Simulation summary

| Formula | Symmetry | System | Functional | Remark | Energy relative to the unstrained cell [meV/atom] |
|---|---|---|---|---|---|
| PbSiGe2 | P3m1, no. 156 | under biaxial strain of -0.75% in the (0001) plane | r2SCAN | doubtful: it includes the strain energy of another functional's geometry | -1.151 |